Calculated properties

[WC] AgGaSiSe4 (space group I-4): calculated energy band gap = 1.44 eV [measured: AgGaSiSe4 (orthorhombic): band gap = 2.33 eV (300 K)]
[r2SCAN] PdPbF6 (space group R-3) (remark: without LO-TO splitting): highest Γ-point phonon frequency = 560 cm⁻¹